Computed values

Formula	Symmetry	Case	Method	Remark	Result
ScAu2LaO4	C2/m	-	HSE06 hybrid DFT	-	average Sc-site bond length (6 nearest neighbors) 2.171 Å
GaInPAs	Pm	-	PET-MAD-S 1.6 (machine-learned potential)	-	formation energy per atom -0.40 eV/atom
Zn2Ru4VNb	P4/mmm	-1% uniaxial strain along [110]	r2SCAN meta-GGA	-	length of lattice vector a 3.061 Å; cell parameter along the c axis 11.90 Å; volumetric mass density 10.12 g cm⁻³; average nearest-neighbour interatomic distance 2.607 Å; shortest Nb–X distance (X in the first shell) 2.650 Å; longest Nb–neighbour distance in the first coordination sphere 2.671 Å
CuTa	Pm-3m	-	DFT-LDA	-	incompressibility 218 GPa
Sn4PdRhBa2	Amm2	at 6 GPa	GGA-PBEsol	-	volume 24.0 Å³ per atom
Ir2CoGe4	C2/m	-	r2SCAN meta-GGA	-	volumetric mass density 11.46 g cm⁻³; average nearest-neighbour interatomic distance 2.431 Å; length of lattice vector a 12.41 Å; unit-cell parameter b 3.006 Å; cell parameter along the c axis 6.292 Å; conventional unit cell angle β 115.0 °
B20 RuGe	-	+1.5% uniaxial strain along [001]	r2SCAN meta-GGA	-	E(ε) − E(0) 1.350 meV atom⁻¹; σ_uniaxial (tensile > 0) 2.107 GPa
AlSc4YN6	P3m1	-	GGA-PBEsol	without LO-TO splitting	ω_max(Γ) 660 cm^-1